First-principles data

Q: What does LAK ΔSCF on r²SCAN geometries give for a Zn atom (with a share of the trapped electrons; neighbours O at 1.91 and 1.97 Å; nearest metal In at 2.63 Å; 1.79 Å from the defect) at an O vacancy (charge 0; the missing O was bonded to 1 In and 3 Zn; nearest metals Zn at 1.8 Å, In at 1.9 Å, Zn at 2.3 Å and Zn at 2.7 Å) in low-density amorphous InGaZnO$_{4}$ (5.24 g/cm³) (remark: not checked against measurements; a learned potential made the glass)?
A: The Zn 2p XPS binding energy shift vs. the mean over Zn atoms in the defect-free film is 0.33 eV.